DFT results

compound  symmetry  theory  result
Y$_{2}$ScS$_{3}$  P-3m1  r2SCAN  nearest neighbours (Sc–S) 2.64 Å; nearest neighbours (Y–S) 2.75 Å
Y2RuZn  Fm-3m  r2SCAN  nearest neighbours (Y–Ru) 3.00 Å; nearest neighbours (Y–Zn) 3.00 Å
barium monoxide (BaO)  Pm-3n  r2SCAN+rVV10  nearest neighbours (Ba–O) 2.57 Å
Co$_{5}$O$_{8}$  C2  r2SCAN+U  nearest neighbours (Co–O) 1.83 Å